GeO<sub>4</sub>Sn in #109, -1.5% biaxial strain in the (001) plane by DFT-PBEsol -> hole effective mass (harmonic mean over directions) 1.313 m_0, elastic strain energy 5.255 meV atom⁻¹, mean in-plane stress σ<sub>∥</sub> (positive = tensile) -4.894 GPa
AsPbRh<sub>4</sub> in #166 by PET-OMat-S (machine-learned potential) -> ΔH<sub>f</sub> -0.05 eV atom⁻¹
Au<sub>5</sub>Bi in #155 by PET-OMat-S (machine-learned potential) -> elastic stiffness c44 26.38 GPa
Ni<sub>2</sub>Ru in #225 by DFT-PBE -> V/N 14.8 Å^3/atom
AlB2N3 in P63/mcm by DFT (LDA) -> lowest zone-center optical phonon frequency (negative if imaginary) -25.32 cm-1
Fe<sub>3</sub>Mn in #12, +4.5% uniaxial strain along [001], other dimensions held by DFT-PBE (remark: doubtful) -> elastic strain energy 28.80 meV atom⁻¹
C<sub>2</sub>HfTi in #166 by DFT-PBE -> calculated density 9.082 g/cc, average nearest-neighbor distance 2.235 Å, lattice constant a 3.192 Å, cell length c 15.56 Å, average nearest-neighbor distance at the 6-coordinate Ti site 2.215 Å
GeMoNi in #107 by DFT-PBEsol -> electronic density of states near the Fermi level (within about 0.2 eV) 0.719 states/eV per atom, mean magnitude of the group velocity on the Fermi surface 2.737 10⁵ m/s
Br<sub>6</sub>Cs<sub>2</sub>MgPb in #123 by DFT-PBEsol -> electron effective mass 0.42 m_0
HfZrTi2N4 in Pmmm, +1.6% biaxial strain in the (010) plane, other dimensions held by DFT-PBEsol -> electronic density of states near the Fermi level (within about 0.2 eV) 0.413 states/eV per atom, elastic strain energy 11.22 meV atom⁻¹, mean in-plane stress σ<sub>∥</sub> (positive = tensile) 10.15 GPa
Co<sub>2</sub>Cu<sub>2</sub>Ni in #156, -1.5% uniaxial strain along [0001] by PET-OMat-S (machine-learned potential) -> elastic strain energy 2.061 meV atom⁻¹, uniaxial stress (tension positive) -3.943 GPa
Mo<sub>2</sub>NbSe<sub>8</sub>W in #44, -0.75% biaxial strain in the (010) plane by PBE+D3(BJ) -> elastic strain energy 1.682 meV atom⁻¹, mean in-plane stress σ<sub>∥</sub> (positive = tensile) -1.690 GPa
C<sub>2</sub>GeSi<sub>3</sub> in #156, at 5 GPa by GFN1-xTB (tight binding) -> calculated bandgap energy 0.00 eV
Mn3Ni2AgP3 in Amm2 by DFT (LDA) (remark: doubtful: it includes the strain energy of another functional's geometry) -> ΔH<sub>f</sub> -0.28 eV atom⁻¹
Al<sub>4</sub>O<sub>8</sub>Sn in #12 by DFT-PBEsol -> bulk modulus B 168 GPa
As<sub>2</sub>MnNi in #164 by DFT (r2SCAN) (remark: not the ground state) -> net magnetization 0.68 μB/atom
CdCu3S4 in P3m1 by DFT-PBE -> electronic density of states near the Fermi level (within about 0.2 eV) 0.743 states/eV per atom
Ga<sub>2</sub>Ge<sub>2</sub>MgNa in #156 by PET-OMat-S (machine-learned potential) -> bulk modulus B 45 GPa
Al<sub>3</sub>Co in #221, +2.4% uniaxial strain along [111], other dimensions held by DFT-PBEsol (remark: without LO-TO splitting) -> ω<sub>max</sub>(Γ) 409 cm-1
CNNbZr in #123, +2.4% biaxial strain in the (001) plane by DFT-PBEsol (remark: without LO-TO splitting) -> ω<sub>max</sub>(Γ) 630 cm-1
BaO<sub>6</sub>SnZr<sub>2</sub> in #25, -3.6% biaxial strain in the (010) plane by DFT (r2SCAN) (remark: doubtful) -> hole effective mass (harmonic mean over directions) 1.408 m_0
AlBe<sub>2</sub>GaIr<sub>4</sub> in #166 by PET-OMat-S (machine-learned potential) -> lowest zone-center optical phonon frequency (negative if imaginary) 94.99 cm-1
potassium iodide, freestanding sheet by DFT (LDA) -> IP 5.79 eV
Ag<sub>6</sub>InSn in #25 by DFT (r2SCAN) -> ΔH<sub>f</sub> 0.08 eV atom⁻¹